Task: estimate the ωB97M-V/SMD//B3LYP-D4 result for the wet-etch step in which aqueous HF2⁻ breaks the In-O bond of the In2O3 cluster model InF2(H2O)-OIn(OH)2(H2O) (extra explicit waters: 3, etchant: 1 M, path: new group binds to the metal first) (remark: this method missed its lab check; includes the metal's uptake of water; the metal may hold too few waters; forms with a further bridge, which can be much lower, were left out).
Answer: ΔE_el of INT3 relative to the separated reactants, bond intact and a new non-water group on the metal -149.5 kJ mol⁻¹ and electronic energy ΔE of transition state 4 (In–O bond rupture) referenced to the free reactants -134.8 kJ mol⁻¹

Task: estimate the ωB97M-V/SMD//B3LYP-D4 result for hydrolytic cleavage of the germanium–oxygen bond of the GeO2 model compound Ge(OH)3-OGe(OH)3 by H3O⁺ in aqueous acid (plus 4 explicit H2O, etchant conc. 1 M, proceeding associatively) (remark: this method missed its lab check; probably too high, as the hydronium must stay beside the bond).
Answer: ΔE_elec of the adduct intermediate Int3 vs. separated reactants -41.8 kJ mol⁻¹, electronic energy ΔE of transition state 4 (Ge–O bond rupture) referenced to the free reactants -39.8 kJ mol⁻¹ and electronic energy of the post-reaction complex with respect to the separated reactants -52.1 kJ mol⁻¹

Q: What does ωB97M-V/SMD//B3LYP-D4 give for hydrolysis of the Si–N bond in the silicon nitride cluster model SiF3-N(SiH3)2 by water in aqueous solution (2 additional explicit water molecules, pure water, associative mechanism) (remark: this method missed its lab check)?
A: The ΔE_elec of the adduct intermediate Int3 vs. separated reactants is -51.6 kJ mol⁻¹, the electronic energy of TS4 relative to separated reactants, 2 H transfers is -21.5 kJ mol⁻¹, the ΔE_elec of adduct IM4 relative to the isolated reactants is -58.4 kJ mol⁻¹, the electronic energy of the fifth saddle point (breaking of the silicon–nitrogen bond) measured from the separated-reactant limit is -50.7 kJ mol⁻¹ and the electronic energy of the post-reaction complex with respect to the separated reactants is -86.7 kJ mol⁻¹.

Task: estimate the ωB97M-V/SMD//B3LYP-D4 result for HF/H3PO4 cleavage of the Si-O bond in Si(OH)3-OH in water (1 M pre-complexed etchant, +3 explicit H2O, associative route) (remark: this method missed its lab check).
Answer: ΔE_elec of the adduct intermediate Int3 vs. separated reactants -56.1 kJ mol⁻¹

Q: What does ωB97M-V/SMD//B3LYP-D4 give for the aqueous cleavage of the Si-N bond of Si(NHSiH3)(NH2)2-NHSiH3 (a cluster model of silicon nitride) by two HF (3 further explicit waters, etchant at 1 mol/L, its parts already together, associative path) (remark: this method missed its lab check)?
A: The ΔE_elec of the adduct intermediate Int3 vs. separated reactants is -178.6 kJ mol⁻¹, the ΔE_el(TS4, H transfer) vs. separated reactants is -141.5 kJ mol⁻¹, the ΔE_elec of adduct IM4 relative to the isolated reactants is -151.8 kJ mol⁻¹, the electronic energy of TS5 relative to separated reactants, H transfer is -137.8 kJ mol⁻¹, the ΔE_el(INT5, adduct) vs. separated reactants is -159.6 kJ mol⁻¹ and the E_el(TS6) − E_el(separated reactants) for Si-N cleavage is -134.9 kJ mol⁻¹.

Q: What does ωB97M-V/SMD//B3LYP-D4 give for Al–As oxidation by H2O2(aq) in AlAs modeled as the AlCl2(H2O)-AsH2 cluster (3 extra explicit H2O, [etchant] = 1 M, multistep oxidation pathway) (remark: this method missed its lab check; includes the metal's uptake of water; the metal may hold too few waters)?
A: The ΔE_el of INT3 relative to the separated reactants, bond intact and a new non-water group on the metal is -105.2 kJ mol⁻¹ and the electronic energy of the post-reaction complex with respect to the separated reactants is -462.1 kJ mol⁻¹.